DFT results

transition-state theory on r²SCAN+rVV10 run on methylated amorphous SiO₂ with 2.8 Si-CH₃/nm² and 1.4 OH/nm² (model of SiOCH), reaction OH* + pyrrole → NC4H4* + H2O, supercell area 1.45 nm², p_gas = 10 Pa (remark: this method missed its lab check on sticking probabilities; one patch of a glass that a learned potential made; the slab may have a lower form) finished: Arrhenius activation energy at 250 °C, relative to the adsorbed state = 1.89 eV, log10 of the forward prefactor in s⁻¹ at 250 °C, with the adsorbed state as the initial state = 11.7, log10(k/s⁻¹) from the adsorbed state at 250 °C = -6.4, log10(k_rev/s⁻¹) at 250 °C = -0.8, base-10 logarithm of the reactive sticking coefficient, 250 °C = -17.0
transition-state theory on optB88-vdW//r²SCAN+rVV10 run on NH₂/NH-terminated amorphous Si₃N₄ (4.3 NH₂/nm², 4.3 NH/nm²), reaction N-H* + Si(nPr)(OMe)3 → N-Si(nPr)(OMe)2* + MeOH (Si(nPr)(OMe)3 = trimethoxy(propyl)silane), supercell area 1.16 nm², p_gas = 10 Pa (remark: r2SCAN+rVV10 missed its lab check on sticking probabilities; its edge-sharing tetrahedra may be unusually reactive; one patch of a glass that a learned potential made; the slab has a lower form) finished: Arrhenius activation energy at 250 °C, relative to the adsorbed state = 1.28 eV, log10(k/s⁻¹) from the adsorbed state at 250 °C = -1.4, log10(k_rev/s⁻¹) at 250 °C = 0.3, base-10 logarithm of the reactive sticking coefficient, 250 °C = -11.5